Calculated properties

Compound  Case  Method  Remark  Log10 of the equilibrium fractional coverage by the intact molecule, ignoring reactions (250 °C)
amorphous SiO2 film surface with an areal OH density of 4.1/nm²  (cyclopentadienyl)tris(dimethylamido)hafnium adsorbed on a full inhibitor layer of trimethoxy(phenyl)silane (bound by SiPh(OMe)3 + H* → SiC8H11O2* + CH4O; 2.1 per nm²), less one molecule per cell,, at a gas pressure of 10 Pa, in a 1.45 nm² simulation cell  transition-state theory on HSE06-D3(BJ)//r2SCAN+rVV10  not checked against measurements; one patch of a glass that a learned potential made; the reference layer relaxed to a lower form; the slab has a lower form; with estimated vibrations  -4.5